Computed values

1. zinc-blende ZnSe: DFT-r2SCAN (remark: doubtful: it includes the strain energy of another functional's geometry) ΔH$_f$ -0.84 eV atom⁻¹ [experimental value: formation enthalpy = -163.18 kJ/mol]
2. In$_3$GaP$_4$ (R3m): DFT-PBE ΔH$_f$ -0.25 eV atom⁻¹
3. CaPbZr$_2$O$_6$ (Amm2): DFT-PBEsol ΔH$_f$ -2.94 eV atom⁻¹
4. AgCu$_2$Al (Imm2): PET-MAD-S 1.6 (machine-learned potential) ΔH$_f$ -0.07 eV atom⁻¹